* PtRuO4 (Cmmm): DFT-r2SCAN Im ε_inter at ħω = 0.5 eV 3.4, Im ε_inter at ħω = 0.75 eV 2.5, Im ε_inter at ħω = 1 eV 9.6, Im ε_inter at ħω = 1.25 eV 10, Im ε_inter at ħω = 1.5 eV 11, Im ε_inter at ħω = 2 eV 8.5
* monoclinic Sr3Sc2ZrAs6 (C2/m): r²SCAN+rVV10 Im ε_inter at ħω = 0.5 eV 13, Im ε_inter at ħω = 0.75 eV 20, Im ε_inter at ħω = 1 eV 9.2, Im ε_inter at ħω = 1.25 eV 11, Im ε_inter at ħω = 1.5 eV 11, Im ε_inter at ħω = 2 eV 9.4